HISS predicts that an O vacancy near the a-Al2O3/SnO(001) interface (7.6 Å into the SnO from interface 2, at a site bonded to 4 Sn) (remark: one site in one model; shallow levels aren't counted) has a q (E_VBM ≤ EF ≤ E_CBM, SnO) of 0.00 e.
HSE06 gives polar orthorhombic (Pca21) HfO2 with Sc on 9.38% of the cation sites and V on 9.38% of the cation sites (stress-free, one quasi-random Hf26Sc3V3O64 cell) (remark: not checked against measurements; uncertain, as one strain is very soft) a K_VRH of 176 GPa and a shear modulus (Voigt–Reuss–Hill average) of 78 GPa.
r2SCAN molecular dynamics gives a recoil event initiated on the antimony sublattice of Sb2Te3 (antimony(III) telluride) (tetradymite structure, bonded to 6 Te, 140-atom cell at 0 K, at r2SCAN+rVV10's lattice, kicked along [-1 0.13 0.87 0.07], 18° from pointing at a bonded neighbour, on a line that passes 0.9 Å from the Te atom 2.8 Å ahead, one trajectory after a recoil of 32.6 eV) an instantaneous KE of the primary recoil (t = 7.58 fs) of 31.59 eV, an instantaneous KE of the primary recoil (t = 10.78 fs) of 29.97 eV, an instantaneous KE of the primary recoil (t = 15.81 fs) of 24.51 eV, an instantaneous KE of the primary recoil (t = 23.96 fs) of 11.62 eV, an instantaneous KE of the primary recoil (t = 33.9 fs) of 8.10 eV and an instantaneous KE of the primary recoil (t = 50.28 fs) of 6.06 eV.
DD-PBE0 on HSE06 geometries gives a carbon–yttrium defect pair (C_O–Y_Hf) in polar orthorhombic hafnia (Pca21, no. 29) (charge 0, spin 1/2, on the O site with 4 Hf at a mean 2.18 Å, about C1 symmetry, nucleus: Hf with 6 O at 2.03 to 2.23 Å and 1 C at 2.21 Å, 2.21 Å from the atom with the most spin) (remark: the electron may be partly the host's own; the isotropic part lacks core polarization) an A_iso(¹⁷⁷Hf) of -10.4 MHz and an axial part (A∥ − A_iso)/2 of the ¹⁷⁷Hf hyperfine tensor of 0.59 MHz.